Calculated properties

With r2SCAN, we obtain for an O atom (bonded to 2 Ga and 1 Zn; 3.18 Å from the defect) at an O vacancy (charge 0; the missing O was bonded to 1 In, 2 Ga and 1 Zn; nearest metals Zn at 1.5 Å, Ga at 1.7 Å, Ga at 2.3 Å, In at 2.4 Å and Ga at 3.7 Å) in InGaZnO4 (amorphous, low density, 5.53 g/cm³) (remark: not checked against measurements; a learned potential made the glass; with the core hole its sign may differ) an initial-state O 1s binding-energy shift (relative to its element's mean in the defect-free film) of -0.04 eV and an initial-state O 1s binding-energy shift (relative to the same atom without the defect) of -0.33 eV.